{"compound": "orthorhombic Lu2Mo3O12(100)", "method": "DFT (r2SCAN)", "surface energy per unit area [J/m^2]": 0.40}
{"compound": "InGeSe3", "space_group": "P-31m", "system": "(0001) surface", "method": "r²SCAN+rVV10", "surface energy per unit area [J/m^2]": 0.14}
{"compound": "Mg2Ni2Ta2O9", "space_group": "P3c1", "system": "(11-20) surface", "method": "r²SCAN+U", "surface energy per unit area [J/m^2]": 1.73}
{"compound": "LaRuGe3(210)", "space_group": "Pm-3n, no. 223", "method": "DFT (r2SCAN)", "surface energy per unit area [J/m^2]": 1.10}
{"compound": "ZnBeTe2(100)", "space_group": "Pmn2_1, no. 31", "method": "DFT (r2SCAN)", "surface energy per unit area [J/m^2]": 0.28}
{"compound": "Pm2Zr2O7", "space_group": "Ama2", "system": "(110) surface", "method": "DFT (r2SCAN)", "surface energy per unit area [J/m^2]": 0.87}
{"compound": "La3YSi4O14(01-1)", "space_group": "P1, no. 1", "method": "DFT (r2SCAN)", "surface energy per unit area [J/m^2]": 1.02}
{"compound": "Zn2SbI(102)", "space_group": "I-42d, no. 122", "method": "r²SCAN+rVV10", "surface energy per unit area [J/m^2]": 0.44}
{"compound": "Ni7Pt4Zn2In3N2(001)", "space_group": "P4/mmm, no. 123", "system": "no spin", "method": "DFT (r2SCAN)", "surface energy per unit area [J/m^2]": 1.26}
{"compound": "Y5Pd3(10-10)", "space_group": "P6_3/mcm, no. 193", "method": "DFT (r2SCAN)", "surface energy per unit area [J/m^2]": 1.15}
{"compound": "half-Heusler ScAuSn(100)", "method": "DFT (r2SCAN)", "remark": "may be polar", "surface energy per unit area [J/m^2]": 1.52}
{"compound": "Li3Cd6In3Te4Se8", "space_group": "P-4", "system": "(103) surface", "method": "r²SCAN+rVV10", "surface energy per unit area [J/m^2]": 0.50}
{"compound": "CdSiP2(320)", "space_group": "Pca2_1, no. 29", "method": "r²SCAN+rVV10", "surface energy per unit area [J/m^2]": 0.92}
{"compound": "CaGa2Te4(101)", "space_group": "I-4, no. 82", "method": "DFT (r2SCAN)", "surface energy per unit area [J/m^2]": 0.26}
{"compound": "MgHgTe2", "space_group": "R-3m", "system": "(01-12) surface", "method": "r²SCAN+rVV10", "surface energy per unit area [J/m^2]": 0.24}
{"compound": "HfZr4Ge3", "space_group": "I4/mcm", "system": "(111) surface", "method": "DFT (r2SCAN)", "surface energy per unit area [J/m^2]": 1.81}